compound & symmetry & system & functional & remark & result \\
\hline
a 6-atom Al cluster on monolayer MoSe2 & - & lowest form found, unreacted with the surface & rev-vdW-DF2 & the same calculation in r2SCAN+rVV10 missed its lab check & binding energy per atom against isolated adatoms (positive if bound) 0.84 eV; energy to detach one atom as an isolated adatom 1.63 eV; energy per atom relative to the bulk metal 1.14 eV; binding energy per atom against free atoms (positive if bound) 2.20 eV; energy to split into adsorbed clusters of 4 and 2 atoms 2.06 eV; energy to split into adsorbed clusters of 3 and 3 atoms 2.80 eV \\
rhombohedral lanthanum aluminate & R$\bar{3}$c & Si-on-O substitution (Si$_{O}$) & r²SCAN with HSE06 band edges & an unsure finite-size correction; a charge may not be stable & zero phonon line (hole capture at charge +3) 3.20 eV; relaxation energy (hole capture at charge +3) 1.50 eV; mean phonon energy (hole capture at charge +3) 42 meV; lower bound on the Huang Rhys factor (hole capture at charge +3) 35.8; classical barrier to nonradiative capture (hole capture at charge +3) 0.48 eV; emission width at 300 K (hole capture at charge +3) 0.72 eV \\
SiC (silicon carbide) & P6$_{3}$mc & substitutional Sc on the Si site at the C core of the basal 30° Shockley partial dislocation, 4H polytype, Burgers vector 1/3⟨1-100⟩, line along ⟨11-20⟩, glide plane (0001), core structure: glide set, with its core atoms paired along the line, one defect per 12.3 Å of line & HSE06 on r²SCAN geometries & not checked against measurements & most stable charge state (at the core, Fermi level at mid-gap) -1 e; most stable charge state (in the bulk, Fermi level at mid-gap) -1 e; transition level above the bulk valence band (0/-1, at the core) 1.15 eV; transition level above the bulk valence band (0/-1, in the bulk) 0.38 eV \\
Pt(s) formation from Pt(CH$_{3}$)$_{2}$(CO)$_{2}$(g) and 2 NH$_{3}$(g) with 2 HCN(g), 2 CO(g) and 5 H$_{2}$(g) as by-products & - & - & RPBE//rev-vdW-DF2 & this method missed its lab check, putting depositions too far uphill & electronic reaction energy 5.70 eV; reaction free energy with each gas at 1 bar (200 °C) 1.01 eV; reaction free energy with each gas at 1 bar (300 °C) 0.27 eV; reaction free energy with each gas at 1 bar (400 °C) -0.48 eV \\
zincblende gallium arsenide & - & Se-Si pair (Se$_{As}$–Si$_{As}$), q = 0, point group Cs & r2SCAN & - & mean distance from Si to 4 Ga neighbours (for the defect's Si, 64-site cell, one k-point) 2.370 Å; net spin moment 0 μB \\
elementary step Si$_{3}$H$_{8}$* → SiH$_{3}$SiH$_{2}$* + SiH$_{3}$* on the Si-terminated tetragonal WSi$_{2}$(112) slab bearing 8.0 Cl per nm² & - & 1.24 nm² surface supercell & harmonic transition-state theory on rev-vdW-DF2 & this method missed its lab check on clean surfaces' barriers; the layer has a lower arrangement that the search missed; the surface itself rearranges; counts from the reactant's rearranged layer; the top may be too high, as its layer is in a higher form than the reactant's; may include a further rebuilding of the surface & log10 of the reaction probability per collision from the gas (300 °C, if the layer doesn't block it) -20.7 \\
gas–solid reaction WBr5(g) + 5 Zn(C2H5)2(g) → W(s) + 5 Zn(C2H5)Br(g) + 5 C2H4(g) + 5/2 H2(g), written per WBr5 molecule & - & - & r²SCAN+rVV10//rev-vdW-DF2 & this method missed its lab check, putting depositions too far uphill & electronic reaction energy -0.07 eV; reaction free energy with each gas at 1 bar (200 °C) -5.03 eV; reaction free energy with each gas at 1 bar (300 °C) -5.90 eV; reaction free energy with each gas at 1 bar (400 °C) -6.78 eV \\
inward O transport at the spin-polarized, ferromagnetic Ni(111) surface & - & 4.2 at./nm² of adsorbed O (2 per simulation cell), weakest-bound atom migrating from the shallower (≤ 2.15 Å) to the deeper (2.15–4.3 Å) subsurface region, most stable site in each, others as surface spectators & r²SCAN+rVV10 on rescaled rev-vdW-DF2 geometries & not checked against measurements; not the effective barrier, as the route passes a lower minimum that would trap the atom & energy of the saddle point relative to the starting site (without zero-point energy) 1.28 eV \\
clean Rh(111) & - & band of the symmetric Rh-Ti stretch of Ti bonded to two Cl and four Rh (mixed with the symmetric Ti-Cl stretch of Cl bonded to Rh and Ti; one mode per cell) at the reacting site after the step TiCl3* → TiCl2* + Cl* (earlier: TiCl4 dissociates at its bond to Cl), 1.0 nm² supercell & rev-vdW-DF2 & such values missed their lab check in r2SCAN+rVV10; the product may have lower forms & harmonic wavenumber 329 cm-1 \\
pristine MgO (100) facet & - & F atom (bonded to 5 Mg of the surface) of the adsorbed product of the step WF6 → WF5* + F*, adsorbed at a surface density of 0.71 × 10¹⁴ per cm² & r²SCAN on r²SCAN+rVV10 geometries & the product may have lower forms & Bader charge of F (ground state) -0.92 e; Bader charge of F (with the core hole, counting its charge) -0.10 e; adsorbate's gain of Bader electrons with the core hole (which overstates the charge transfer) 0.08 \\
YAG (Y3Al5O12) & Ia-3d & Ni on Y's site & DD-RSH-CAM & a further charge may be stable; the carriers may be the host's own; a charge may not be stable; this method missed its lab check & highest stable charge 2 e \\
(111)-oriented Si slab terminated with one H per top atom and then given 2.6 I-for-H substitutions per nm² & - & recoil ejection of I from the surface, topmost I, bonded to 1 surface Si atom, initial velocity along the outward normal, 1.15 nm² supercell, T = 0 K & RPBE on r²SCAN geometries & the same calculation in r2SCAN missed its lab check on differences between elements' cohesive energies & frozen-atom removal energy (to take neutral I far away with every atom frozen) 2.76 eV \\
Cu in place of Al at the RuAl(110) / TaN(0001) (WC-type, Ta-terminated) coincidence interface & - & solute coverage 1 atom per 1.51 nm², 6:10 coincidence cell, 24.7° rotation, TaN strained 1.6% and -0.5% & RPBE & the same calculation in r2SCAN missed its lab check; an idealized interface, with no sites tried inside the TaN; the conductor would break within itself first & Rice-Wang change in the work of separation per solute atom (negative if embrittling) (solute on the TaN fracture surface) 1.01 eV \\
amorphous In-Zn-O with In:Zn = 2:1 & - & O atom (neighbours Zn at 1.91 Å (which has 4 O), Zn at 2.01 Å (4 O), In at 2.30 Å (6 O)), sample 5, generated by quenching, no defect introduced, smeared by 1 eV, energy axis anchored to the peak position measured for ZnO & r²SCAN with a full core hole & not checked against measurements; a learned potential made the glass & peak cross-section of the O K-edge absorption (1st of 3 peaks) 1.13 Mb; peak cross-section of the O K-edge absorption (2nd of 3 peaks) 0.72 Mb; peak cross-section of the O K-edge absorption (3rd of 3 peaks) 0.38 Mb \\
α-cristobalite SiO$_{2}$ cut along the (101) plane and hydroxylated to 4.9 Q³ Si–OH groups per nm² & - & etch step (*O)2SiCl2 + HCl(g) + H2O(g) → (*O)SiCl3 + *OH + H2O(g) (HCl breaking the Si-O back bond, with H2O as the proton's relay; once the site has reacted with 1 HCl), 1.63 nm² supercell & rev-vdW-DF2//r²SCAN+rVV10 & not checked against measurements & reaction energy (from the separated reactants to the separated products) 0.57 eV; reaction energy (from the separated reactants to the separated products, at the best site found) -0.03 eV; reaction energy (from the separated reactants to the adsorbed products, before desorption) 0.00 eV \\
β-Si$_{3}$N$_{4}$(0001) covered with NH$_{2}$ (6.0 nm⁻²) and NH (6.0 nm⁻²) & - & band of the N-H stretch of weakly hydrogen-bonded NH bonded to two Si (one mode per cell) at the reacting site before the step N-HfCl3* + N2H4 → N-HfCl2(NHNH2)* + HCl (earlier: HfCl4 binds at N-H and loses Cl as HCl), 1.5 nm² supercell & PBEsol & such values missed their lab check in r2SCAN+rVV10 & harmonic wavenumber 3158 cm-1 \\